At the r2SCAN+rVV10 level, the band of the rock of CH3 bonded to N (mixed with the bend of NH bonded to C and Hf; the lower in wavenumber of 2 such; one mode per cell) at the reacting site after the step O-HfCl3* + MeNH2 → O-HfCl2(NHMe)* + HCl (earlier: HfCl4 binds at O-H and loses Cl as HCl) on Q³ α-cristobalite SiO<sub>2</sub>(101) surface (4.9 SiOH nm⁻²) (simulation cell of 1.6 nm²) (remark: such values missed their lab check in r2SCAN+rVV10; the product may have lower forms) shows a wave number (harmonic) of 1063 cm⁻¹ and an ω<sub>harm</sub> (D in place of H) of 780 cm⁻¹.